- ZrN (Fm-3m), under negative hydrostatic pressure: DFT (r2SCAN) (remark: past the first instability in r2SCAN) volume change (at 8% mean linear strain) 26.0 %, volume change (at 10% mean linear strain) 33.1 %, volume change (at 12% mean linear strain) 40.5 %, volume change (at 14% mean linear strain) 48.2 %, volume change (at 16% mean linear strain) 56.1 %, volume change (at 18% mean linear strain) 64.3 %
- InAs (F-43m), (111)[-1-12] shear loading, all other σij = 0: DFT (r2SCAN) volume change (at 1.4% shear strain) 0.0 %, volume change (at 3.5% shear strain) 0.0 %, volume change (at 7% shear strain) -0.1 %, volume change (at 10.5% shear strain) -0.2 %, volume change (at 14% shear strain) -0.4 %, volume change (at 17.5% shear strain) -0.5 %
- Ru (Fm-3m), strained along the (111) plane normal, no lateral cell relaxation: DFT (r2SCAN) (remark: run without spin, though a magnetic state lies lower at the highest stress; past the first instability in r2SCAN) volume change (at 24% tensile strain) 24.0 %
- IrSi (Pnma), structure type MnP, b < a < c, shear plane (100), shear direction [010], all other σij = 0: DFT (r2SCAN) volume change (at 1.4% shear strain) 0.0 %, volume change (at 3.5% shear strain) 0.1 %, volume change (at 7% shear strain) 0.4 %, volume change (at 10.5% shear strain) 1.0 %, volume change (at 12.2% shear strain) 1.4 %, volume change (at 14% shear strain) 1.9 %
- Ni3Si (Pm-3m), L1_2 structure, uniaxial tension along [110], all other stress components relaxed: DFT (r2SCAN) volume change (at 1% tensile strain) 0.4 %, volume change (at 2.5% tensile strain) 1.1 %
- Ta (Im-3m), (123)[-1-11] shear loading, all other σij = 0: DFT (r2SCAN) (remark: past the first instability in r2SCAN) volume change (at 17.5% shear strain) 0.8 %, volume change (at 19.8% shear strain) 1.0 %, volume change (at 21% shear strain) 1.1 %, volume change (at 22.8% shear strain) 1.2 %, volume change (at 24.5% shear strain) 1.4 %
- KTaO3 (Pm-3m), cubic perovskite structure, stretched along [100] with the remaining stresses relaxed to zero: DFT (r2SCAN) (remark: past the first instability in r2SCAN) volume change (at 15% tensile strain) 11.1 %, volume change (at 17.5% tensile strain) 13.1 %, volume change (at 20% tensile strain) 15.0 %, volume change (at 22.5% tensile strain) 17.1 %, volume change (at 25% tensile strain) 19.1 %, volume change (at 27.5% tensile strain) 21.2 %
- CoAl (Pm-3m), (123)[-1-11] shear loading, all other σij = 0: DFT (r2SCAN) volume change (at 21% shear strain) 1.8 %, volume change (at 24.5% shear strain) 2.2 %, volume change (at 28% shear strain) 2.6 %, volume change (at 31.5% shear strain) 3.0 %, volume change (at 35% shear strain) 3.3 %
- V (Im-3m), under [111] uniaxial tensile stress: DFT (r2SCAN) (remark: past the first instability in r2SCAN) volume change (at 27.5% tensile strain) 8.6 %, volume change (at 30% tensile strain) 9.8 %, volume change (at 32.5% tensile strain) 10.9 %, volume change (at 35% tensile strain) 12.0 %, volume change (at 37.5% tensile strain) 12.9 %, volume change (at 40% tensile strain) 13.8 %
- PtAl2 (Fm-3m), fluorite-type structure, in shear on (110) along [1-10], other stresses relaxed: DFT (r2SCAN) (remark: past the first instability in r2SCAN) volume change (at 35% shear strain) -0.2 %, volume change (at 38.5% shear strain) 0.0 %, volume change (at 42% shear strain) 0.5 %, volume change (at 42.9% shear strain) 0.8 %
- Mo (Im-3m), ordered alloy with Mn substituting for 1 of 16 Mo atoms, neutral Mo15Mn supercell, space group Pm-3m, uniaxial tension along [100], transverse stresses relaxed: DFT (r2SCAN) volume change (at 13.4% tensile strain) 5.2 %, volume change (at 15% tensile strain) 5.4 %, volume change (at 17.5% tensile strain) 5.3 %
- Cu (Fm-3m), ordered alloy with Ti on 1 of 16 Cu sites, neutral Cu15Ti cell of symmetry Im-3m, in tension along [110], other stresses relaxed: DFT (r2SCAN) volume change (at 1% tensile strain) 0.3 %, volume change (at 2.5% tensile strain) 0.6 %, volume change (at 5% tensile strain) 1.1 %, volume change (at 6.2% tensile strain) 1.2 %, volume change (at 7.5% tensile strain) 1.3 %, volume change (at 10% tensile strain) 1.0 %
- CaO (Fm-3m), under [100] uniaxial tensile stress: DFT (r2SCAN) volume change (at 1% tensile strain) 0.6 %, volume change (at 2.5% tensile strain) 1.5 %, volume change (at 5% tensile strain) 3.1 %, volume change (at 7.5% tensile strain) 4.7 %